Calculated properties

At the HSE06 on r²SCAN+rVV10 geometries level, antipolar orthorhombic (Pbca) Hf0.5Zr0.5O2 with Er on 6.25% of the cation sites and compensating vacancies on 1.56% of the O sites (clamped to the polar phase's (001) plane at -2% biaxial strain, in its own lowest orientation, one quasi-random Hf15Zr15Er2O63 cell) (remark: not checked against measurements) shows a film energy relative to the polar orthorhombic phase (Pca2_1) film of -41.5 meV per formula unit.
At the G0W0@ωB97X-D3(BJ)//ωB97X-D3(BJ) level, gaseous LaCl3(C2H4) (name: trichloro(ethylene)lanthanum) (remark: not checked against measurements) shows a binding energy of occupied level 13 counted down from the HOMO, degenerate levels counted once of 27.2 eV.